## Cu4GaTe5 in R3m, (11-20) surface, 4.2 Å film
MVS results
work function: 5.57 eV

## (001) Ca2GeS4 surface in Fddd, No. 70, 3.8 Å film
hybrid DFT (HSE06) results
ionization energy: 6.59 eV

## Fe5Pt4Ni in Pmmm, No. 47
EAM (force field) results
volume: 12.5 Å³/atom

## CaPbHf2O6 in Imm2, No. 44, neutral oxygen vacancy (site 1 of 3), 40-atom cell
DD-RSH-CAM results
calculated widest gap near the Fermi level: 2.418 eV
calculated gap between filled and empty levels: 2.388 eV

## (11-20) Ca3SeC3 surface in P-6m2, No. 187, 6.1 Å film
DFT (r2SCAN) results
ionization energy: 3.20 eV

## Cd2MgO3 in Cmc21, No. 36
HSE12 results
calculated band gap: 2.71 eV

## TiZrCN in R3m, No. 160
TPSS results
density of states within about 0.4 eV of the Fermi level: 0.298 states/eV per atom

## (101) V3B2 surface in P4/mbm, No. 127, 9.2 Å film
DFT (r2SCAN) results
work function: 3.85 eV

## Ta7V6 in R-3m, No. 166
PET-MAD-S 1.6 (machine-learned potential) results
remark: without LO-TO splitting
top optical phonon: 289 cm-1

## (10-11) V2WMo2 surface in R-3m, No. 166, 7.2 Å film
DFT (r2SCAN) results
density of states within about 0.2 eV of the Fermi level: 1.026 states/eV per atom

## YCuAl in P-62m, neutral Cu vacancy (next to 3 Al and 6 Y), 27-atom cell
DFT (r2SCAN) results
mean outward shift of the defect site's first shell of neighbours: 0.006 Å
largest shift of a host atom: 0.134 Å

## Mg9LaRh3 in P-1, No. 2, neutral rhodium vacancy (next to 10 Mg), 26-atom cell, from the pure elements
DFT (r2SCAN) results
defect formation energy: 2.07 eV